r2SCAN predicts that the (111) C15 LaPt<sub>2</sub> surface (Fd-3m, No. 227) (outermost layer half a layer of La, subsurface Pt) has a vacuum work function of 3.1 eV.
r2SCAN gives the (110) B2 ZrRu surface (outermost layer ZrRu, subsurface ZrRu) a vacuum work function of 4.2 eV.
r2SCAN predicts that the (001) monoclinic Os<sub>4</sub>Al<sub>13</sub> surface (C2/m, No. 12) (outermost layer half a layer of Al, subsurface Al and Al) has a vacuum work function of 4.2 eV.
r2SCAN gives the (0001) hexagonal CrAs surface (P6<sub>3</sub>/mmc, No. 194) (outermost layer As, subsurface Cr) a vacuum work function of 4.8 eV.
r2SCAN gives the (011) surface of Sc3Mg4Al (Immm) (ending in half a plane of Mg over Sc and Mg) a vacuum work function of 3.5 eV.
r2SCAN predicts that the (001) tetragonal SrCu<sub>3</sub>O<sub>4</sub> surface (P4/mmm, No. 123) (outermost layer Sr, subsurface Cu<sub>3</sub>O<sub>4</sub>) has a vacuum work function of 2.2 eV.
r2SCAN predicts that the (001) orthorhombic LaAl surface (Cmcm, No. 63) (outermost layer half a layer of Al, subsurface La<sub>2</sub>Al) has a vacuum work function of 3.4 eV.
r2SCAN predicts that the (11-21) hexagonal PrPdPb surface (P-62m, No. 189) (outermost layer 2 Pd, subsurface 2 Pr) has a vacuum work function of 3.4 eV.
r2SCAN gives the (110) tetragonal V<sub>8</sub>N surface (P4<sub>2</sub>/mnm, No. 136) (outermost layer V, subsurface 2 V) a vacuum work function of 3.6 eV.
r2SCAN gives the (100) tetragonal TiW<sub>3</sub> surface (P4/mmm, No. 123) (outermost layer TiW, subsurface 2 W) a vacuum work function of 4.7 eV.
r2SCAN gives the (111) CsCl-type MnZn surface (outermost layer half a layer of Mn, subsurface Zn) a vacuum work function of 4.0 eV.
r2SCAN predicts that the (0001) hexagonal YPdSn surface (P-62m, No. 189) (outermost layer Y<sub>3</sub>Pd, subsurface Pd<sub>2</sub>Sn<sub>3</sub>) has a vacuum work function of 3.2 eV.
r2SCAN predicts that the (110) surface of CuCo2S4 (Fd-3m) (ending in S over Co) has a vacuum work function of 5.5 eV.
r2SCAN gives the (010) surface of Zr3NiIr2GaAl2 (Amm2) (ending in Ir over Zr) a vacuum work function of 4.0 eV.
r2SCAN gives the (001) surface of SrPd2Sb2 (P4/nmm) (ending in Pd over 2 Sb) a vacuum work function of 4.4 eV.
r2SCAN predicts that the (100) surface of antiperovskite Sc3InN (Pm-3m) (ending in Sc2N over ScIn) has a vacuum work function of 3.3 eV.
r2SCAN gives the (110) cubic MnGa<sub>12</sub> surface (Im-3m, No. 229) (outermost layer 4 Ga, subsurface MnGa<sub>2</sub>) a vacuum work function of 4.2 eV.
r2SCAN gives the (0001) surface of ScAuGe (P63mc) (ending in Sc over Ge) a vacuum work function of 3.3 eV.
r2SCAN gives the (10-10) B35 FeGe surface (outermost layer Ge, subsurface 2 Fe) a vacuum work function of 4.5 eV.
r2SCAN+rVV10 predicts that the (001) monoclinic Ba<sub>2</sub>PdP<sub>3</sub> surface (P2<sub>1</sub>/c, No. 14) (outermost layer Ba, subsurface 2 P) has a vacuum work function of 2.6 eV.
r2SCAN predicts that the (001) surface plane of neodymium nickel silicide NdNi2Si2 (I4/mmm) (outermost layer Si, subsurface 2 Ni) has a vacuum work function of 4.8 eV.
r2SCAN gives the (10-10) hexagonal MnFe<sub>6</sub>Ga surface (P-6m2, No. 187) (outermost layer FeGa, subsurface 2 Fe) a vacuum work function of 4.7 eV.
r2SCAN predicts that the (021) orthorhombic Y<sub>2</sub>Mg surface (Cmcm, No. 63) (outermost layer Mg, subsurface Y) has a vacuum work function of 3.1 eV.
r2SCAN predicts that the (100) surface of NiCoCr4S8 (F-43m) (ending in Ni over Cr2S4) has a vacuum work function of 5.3 eV.